Formula, Symmetry, System, Functional, Reciprocal of the direction-averaged inverse hole effective mass [m0]
Sc3GaAl4N8, Cm, +1% biaxial strain in the (010) plane, MS-B86bl, 1.238
GaAl2As3, P3m1, (0001) plane strained biaxially by +3.6%, r2SCAN+D3(BJ), 0.200